DFT results

In the lab, undoped TiS2 (C6, P-3m1) shows an optical gap of 0.7 eV (298 K, Ti1+xS2, x near 0). With HSE12s, we obtain for the point defect Te_Ti in TiS2 (I41/amd) (on 1 of 8 sublattice sites) a calculated max. energy gap near EF of 0.243 eV and a calculated HOMO-LUMO gap of 0.243 eV.
Calculations on As substituting for Se (site 3 of 4) in NbWS2Se2 (P3m1) (1 in 16) with DFT-r2SCAN (remark: doubtful: the cells may differ in a second way, such as a distortion that only some of them made, so their differences needn't come from the stated change) yield a density of electronic states g(E) within roughly 0.4 eV on either side of the Fermi level of 0.366 states/eV per atom.
With DFT-r2SCAN, we obtain for the point defect Li_Cu (next to 2 Ag and 10 Cu) in NiAg2Cu5 (Pmmm) (on 1 of 20 sublattice sites) an energy of substitution of -0.28 eV.
With DFT-HSE06, we obtain for a (10-10) slab of Ti2Co3Si (P63/mmc) (8.3 Å thick layer) a density of electronic states g(E) within roughly 0.2 eV on either side of the Fermi level of 0.652 states/eV per atom.
Calculations on Sr3CoPtO6 (R-3c) with SOGGA yield a largest single-site spin moment (m_max) of 2.498 μB.
With HISS, we obtain for a (010) slab of ordered Cd0.4Zn0.6S0.8Se0.2 (Imm2) (7.9 Å thick layer) (remark: doubtful: it includes the strain energy of another functional's geometry) a surface energy of 0.45 J m⁻².
With DFT-r2SCAN, we obtain for the point defect Bi_Na (next to 8 Na) in ordered Na0.625Li0.375 (Im-3m) (on 1 of 20 sublattice sites) a density of electronic states g(E) within roughly 0.4 eV on either side of the Fermi level of 0.429 states/eV per atom.
Calculations on the point defect Co_Pd in MgPd2Cu (P4/mmm) (on 1 of 16 sublattice sites) with DFT-r2SCAN yield an energy of substitution of 1.49 eV.
Calculations on the (100) surface of LaNbPO (P4/nmm) (12.0 Å film) with DFT-PBEsol yield a density of electronic states g(E) within roughly 0.2 eV on either side of the Fermi level of 0.412 states/eV per atom.
With DFT-r2SCAN, we obtain for the point defect Hf_La in LaPd4Al (Cmmm) (on 1 of 6 sublattice sites) an energy of substitution of 2.03 eV.
With DFT-r2SCAN, we obtain for the neutral point defect v_Na in NaAlSi (P4/nmm) (24 atoms/cell) an average outward relaxation of the first-neighbor shell around the defect of -0.047 Å and a greatest distance moved by any host atom of 0.112 Å.
Calculations on Se substituting for P (site 1 of 4) in Ga5AlP6 (Pmm2) (1 in 12) with SOGGA11 yield an energy of substitution of 0.73 eV.